Simulation summary

At the DFT-r2SCAN level, the (10-10) surface of Ca<sub>3</sub>Au<sub>2</sub>AgIn<sub>3</sub> (#189) (20.5 Å thick) shows a workfunction of 3.18 eV. At the DFT-r2SCAN level, a (100) slab of FeCo<sub>2</sub>Pt (around 7 angstroms thick, outermost iron swapped out for ruthenium) shows a workfunction of 4.76 eV. At the DFT-PBEsol level, a (11-20) slab of BaRhTeO<sub>6</sub> (film thickness ~8 Å, plane indexed on the ordered lattice) shows a workfunction of 5.28 eV. At the DFT-PBEsol level, the (100) surface of Sc<sub>5</sub>Co<sub>2</sub>In<sub>4</sub> (#55) (3.7 Å thick) shows a workfunction of 3.32 eV. According to r²SCAN+SOC, the (110) surface of monoclinic Pt<sub>3</sub>Si (13.6 Å thick) has a workfunction of 5.41 eV. At the DFT-PBEsol level, the (010) surface of Zn<sub>2</sub>SnAs<sub>3</sub> (#9) (18.3 Å thick) shows a workfunction of 5.31 eV. At the r²SCAN+D3(BJ) level, a sheet of Fe3GeTe2 (P63/mmc) (1 layer) shows a workfunction of 4.62 eV. According to DFT-PBEsol, the (10-11) surface of Y<sub>2</sub>Ni<sub>2</sub>Se (#166) (13.4 Å thick) has a workfunction of 2.84 eV. At the SCAN+rVV10 level, the (100) surface of TiWO<sub>3</sub> (#12) (20.8 Å thick) shows a workfunction of 4.19 eV. According to vdW-DF-C09, the (10-11) surface of Ag<sub>5</sub>Al<sub>2</sub> (#166) (5.0 Å thick) (remark: doubtful: the cells may differ in a second way, such as a distortion that only some of them made, so their differences needn't come from the stated change) has a workfunction of 4.26 eV. According to MS-PBEl, the (110) surface of Ca2LaY (P4mm) (10.5 Å film) has a workfunction of 2.66 eV. At the DFT-PBEsol level, the (100) surface of SmMnSi (#129) (5.9 Å thick) shows a workfunction of 2.96 eV. According to DFT-HSE06, the (110) surface of Mg3La4Sc (P4/mmm) (13.7 Å film) (remark: doubtful: the cells may differ in a second way, such as a distortion that only some of them made, so their differences needn't come from the stated change) has a workfunction of 3.00 eV. According to DFT-r2SCAN, the (100) surface of Ta4Ir (I4/m) (3.6 Å film) has a workfunction of 3.89 eV. According to WC, a (110) slab of MnAu<sub>8</sub>Cu<sub>2</sub> (film thickness ~8 Å, plane indexed on the ordered lattice) has a workfunction of 4.84 eV. At the rev-vdW-DF2+SOC level, a sheet of NpO2F2 (R-3m) (1 layer) (remark: doubtful) shows a workfunction of 7.55 eV.